Computed values

Sr2GeTe4 (Ama2), Sb substituting for Te (site 3 of 3), 1 in 16 by DFT (r2SCAN) -> lattice constant a 11.02 Å, lattice constant b 11.32 Å, lattice constant c 8.096 Å, mean distance from the doped site to its nearest neighbour 2.615 Å, change in volume per atom -0.896 %
ordered Mg0.375Cd0.625Se (#6), sulfur substitutional on selenium (site 6 of 6), 1 in 16 by DFT (r2SCAN) -> lattice constant a 6.962 Å, lattice constant b 8.563 Å, lattice constant c 7.410 Å, mean distance from the doped site to its 4 nearest neighbours 2.502 Å, change in volume per atom -0.886 %
Nb3Mn2Co7 (C2/m), Pt substituting for Co (6-fold site), 1 in 21 by DFT (r2SCAN) -> lattice constant a 8.337 Å, lattice constant b 4.813 Å, lattice constant c 8.365 Å, mean distance from the doped site to its 6 nearest neighbours 2.450 Å, change in volume per atom 1.320 %
ScTi3Co8 (R3m) by DFT (r2SCAN) (remark: doubtful: a missing or small moment may come from starting with too little spin, or none) -> lattice constant a 4.685 Å, lattice constant c 22.98 Å, density 7.528 g/cm³, mean distance to the nearest neighbour 2.456 Å, mean distance from Co to its 6 nearest neighbours 2.343 Å
InGa5P4As2 (#8) by DFT (r2SCAN) -> lattice constant a 14.73 Å, lattice constant b 3.942 Å, lattice constant c 9.419 Å
Pt2Al3 (#164), ruthenium substitutional on platinum, 1 in 18 by DFT (r2SCAN) -> lattice constant a 4.205 Å, lattice constant c 5.198 Å, mean distance from the doped site to its 11 nearest neighbours 2.649 Å, change in volume per atom -0.145 %
MgScPtCu (#216) by DFT (r2SCAN) -> lattice constant a 6.391 Å
BaSr2Pd (#63) by DFT (r2SCAN) -> lattice constant a 4.337 Å, lattice constant b 14.47 Å, lattice constant c 10.69 Å
Y3Co2Sn3 (P-1), Pb substituting for Sn (3-fold site), 1 in 12 by DFT (r2SCAN) -> lattice constant a 4.353 Å, lattice constant b 5.047 Å, lattice constant c 8.548 Å, mean distance from the doped site to its 3 nearest neighbours 2.611 Å, change in volume per atom 0.427 %
ZrSnPt3Se10 (P3m1) by r²SCAN+D3(BJ) -> lattice constant a 3.754 Å, lattice constant c 28.08 Å
TaNb4VN6 (#146), iron substitutional on vanadium, 1 in 4 by DFT (r2SCAN) -> lattice constant a 5.098 Å, lattice constant c 16.55 Å, mean distance from the doped site to its 6 nearest neighbours 2.212 Å, change in volume per atom 0.295 %
ordered Hg0.2Zn0.8S0.2Te0.8 (#8) by DFT (r2SCAN) -> lattice constant a 7.443 Å, lattice constant b 21.34 Å, lattice constant c 4.304 Å